Crystal  System  Functional  Remark  log10 diffusion coefficient (cm²/s) of the defect with charge +1 at T = 100 °C  log10 diffusion coefficient (cm²/s) of the defect with charge +1 at T = 200 °C  log10 diffusion coefficient (cm²/s) of the defect with charge +1 at T = 300 °C  log10 diffusion coefficient (cm²/s) of the defect with charge +1 at T = 400 °C
interstitial hydrogen in low-density amorphous InGaZnO4 (4.75 g/cm³)  N = 168 atoms, sample 7  r2SCAN + transition-state theory  a learned potential made the glass; the activation energy is too high, to judge by measurements  -21.6  -17.2  -14.4  -12.4